First-principles data

According to r2SCAN on r2SCAN+rVV10 geometries, a surface Ru atom (bonded to 9 Ru, and to C and Co of the adsorbate; level with the adsorbate-free surface's top heavy atom; one of 2 alike) beside reacted CoCp(CO)2 (split into C6H5CoO (on Ru) and CO (on Ru)) on clean Ru(0001) surface (surface coverage 0.99 nm⁻²) (remark: other products may be lower) has a Bader charge on Ru in the ground state of 0.07 e and a Q$_{Bader}$ of Ru (final state, incl. core-hole charge) of -0.23 e.